Computed values

According to HSE06-D3(BJ)//r²SCAN+rVV10, the reaction O-Zr(C5H5)(NMe2)2* + H2O → O-Zr(C5H5)(NMe2)(OH)* + HNMe2 (co-reactant's ligand exchange; following O-H* + ZrCp(NMe2)3 → O-Zr(C5H5)(NMe2)2* + HNMe2; the grafted Zr is bonded to two O and one OH of the surface) on hydroxylated monoclinic-phase ZrO$_2$(001) at 7.5 bridging OH per nm² (lateral cell size 1.07 nm²) has a slab LUMO energy relative to vacuum after the reaction step (any gaseous product removed) of -2.39 eV. According to HSE06-D3(BJ)//r²SCAN+rVV10, the etch step (*O)SiF2(CH3) + HF(g) → *OH + SiF3(CH3)(g) (HF breaking the last Si-O back bond) on α-cristobalite SiO2(101) with 4.9 single silanols per nm² (1.63 nm² cell) has a lowest unoccupied energy level of the slab relative to vacuum after the reaction step and removal of any gaseous product of -1.44 eV. According to r²SCAN+rVV10, the etch step (*Ge)3GeH + MeOH(g) → (*Ge)3Ge(OCH3) + H2(g) (MeOH replacing H) on Ge(111):H (1 H per top Ge) (1.25 nm² slab model) (remark: its k-points omit Γ, so the gap may be too wide) has a lowest unoccupied energy level of the slab relative to vacuum after the reaction step and removal of any gaseous product of -3.18 eV.